First-principles data

Q: What does r²SCAN give for La2Al2SiGeO10 (#5) (remark: doubtful)?
A: The hole effective mass mh* harmonically averaged over directions is 3.299 mₑ.

Task: estimate the r²SCAN result for stannite Ag2CdGeSe4 (remark: doubtful: the gap is so narrow that the bands may be inverted).
Answer: hole effective mass mh* harmonically averaged over directions 0.140 mₑ

Q: What does MGGAC give for ZrS2Br2 (P-1)?
A: The hole effective mass mh* harmonically averaged over directions is 1.813 mₑ.

Q: What does GGA-PBEsol give for YAgSSe (P21)?
A: The hole effective mass mh* harmonically averaged over directions is 0.487 mₑ, the Hill shear modulus is 30.55 GPa, the modulus of elasticity (Hill average) is 79.14 GPa, the Poisson's ratio (Voigt–Reuss–Hill average) is 0.295 and the longitudinal wave velocity of the polycrystalline aggregate is 4.276 km s⁻¹.

Q: What does rVV10 give for FeC6Sn2N6 (#147) (remark: doubtful)?
A: The hole effective mass mh* harmonically averaged over directions is 3.255 mₑ.

Task: estimate the HSE result for CdHg2Zn3Te6 (#157).
Answer: hole effective mass mh* harmonically averaged over directions 0.207 mₑ and enthalpy of mixing ΔH_mix from the P3m1 end members CdZnTe2 and HgZnTe2 -0.522 meV per atom

Task: estimate the GGA-PBEsol result for Ca4MgTe3S2 (#44).
Answer: hole effective mass mh* harmonically averaged over directions 0.525 mₑ and highest phonon frequency at q = 0 for the cell used in the calculation 286.8 cm⁻¹

Task: estimate the LAK result for InGaNb2O8 (#3) (remark: doubtful).
Answer: hole effective mass mh* harmonically averaged over directions 2.523 mₑ

Task: estimate the r²SCAN result for SrAu2SiSe4 (#23).
Answer: hole effective mass mh* harmonically averaged over directions 0.537 mₑ

Task: estimate the r²SCAN result for Cs3Rb2AuSb2 (R-3m).
Answer: hole effective mass mh* harmonically averaged over directions 1.028 mₑ, Hill shear modulus 7.09 GPa, modulus of elasticity (Hill average) 18.46 GPa, C11 29.35 GPa, C12 11.82 GPa and C13 4.85 GPa

Q: What does GGA-PBEsol give for K2Y2Si2SeS7 (#1) (remark: doubtful)?
A: The hole effective mass mh* harmonically averaged over directions is 0.901 mₑ.

Q: What does HSE give for Rb2Na2Cu2SbP (#6)?
A: The hole effective mass mh* harmonically averaged over directions is 0.412 mₑ.